Computed values

Calculations on a neutral Ru vacancy (VRu) in TbRuGa3 (Pm-3m, #221) (30-atom cell, from the pure elements) with DFT-r2SCAN (remark: doubtful: it includes the strain energy of another functional's geometry) yield a defect formation enthalpy ΔHf of 2.31 eV.